DFT results

Within PBE+D3(BJ), a neutral V_Pt center (next to 2 S and 4 Se) in TaPt3S2Se6 in No. 6 (36-atom cell, from the pure elements) (remark: doubtful) is found to have an E_f of 2.93 eV.

Within DFT (LDA), a (110)-oriented surface of B2 MgSc (15.1 Å film) is found to have an electronic density of states near the Fermi level (within about 0.2 eV) of 1.467 states/eV per atom.

Within MACE-MPA-0+D3(BJ) (machine-learned potential), ZnCdHfGeO6 in No. 146 is found to have a θD^el of 502.1 K.

Within DFT-r2SCAN, an Al_Ge center (site 2 of 2) in ordered Ge0.75Si0.25O2 in No. 5 (1 in 6) is found to have an a of 7.139 Å, a length of lattice vector b of 7.133 Å, a c of 6.995 Å, a ⟨d⟩ from the doped site to its 4 NNs of 1.744 Å and a ΔV_atom/V_atom of 2.156 %.

Within DFT-PBEsol, a (100)-oriented surface of Sc2Ni2Sn in No. 127 (3.5 Å film) is found to have an electronic density of states near the Fermi level (within about 0.2 eV) of 0.794 states/eV per atom.

Within CHGNet 0.3.0+D3(BJ) (machine-learned potential), LiAgTe in No. 216 is found to have a volume of 22.5 Å^3/atom.

Within GFN1-xTB (tight binding), Ga4Al2As3P3 in No. 1 is found to have a longitudinal acoustic velocity (polycrystalline average) of 5.176 km/s, a transverse wave speed cT in a polycrystalline solid of 2.926 km/s and a θD^el of 343.2 K.

Within DFT-PBE, an In_Ge center (next to 1 Ge and 3 Sn) in SnGeSi in No. 156 (1 in 8) is found to have a substitution energy of 0.61 eV.

A (10-10)-oriented surface of wurtzite CdSe in No. 186 (3.7 Å film) was studied in DFT (LDA), where its valence band maximum below the vacuum level equals 5.72 eV. Measurements on CdSe (P63mc) find an ionisation energy of 6.65 eV.

Within DFT-r2SCAN, a nanosheet of TaS2 is found to have an electronic density of states near the Fermi level (within about 0.4 eV) of 0.446 states/eV per atom.

A (100)-oriented surface of Li2Sr2CTe in No. 31 (4.1 Å film) was studied in DFT-PBEsol, where its surface formation energy equals 0.45 J/m².

Within DFT-PBE, a (100)-oriented surface of ordered Hf0.5Ti0.5GeSi in No. 5 (6.6 Å film) is found to have an electronic density of states near the Fermi level (within about 0.2 eV) of 0.596 states/eV per atom.

Within DFT-PBE, Ba3Pb7Ge2 in C2/m (remark: doubtful: the cell and its end members may not have kept one structure) is found to have a mixing energy relative to BaPb3 and BaGe3 in the R-3m structure of 25.06 meV/atom.

A nanosheet of CoSBr in No. 59 (1 layer) was studied in DFT-PBE (remark: doubtful: it includes the strain energy of another functional's geometry), where its formation energy from the elements equals -0.45 eV atom⁻¹.

Within rSCAN, a sheet of Y2C2IBr is found to have a work function Φ of 4.49 eV.

Nb3InN4 in No. 221 was studied in PET-OMAD-S (machine-learned potential), where its volume equals 11.0 Å^3/atom.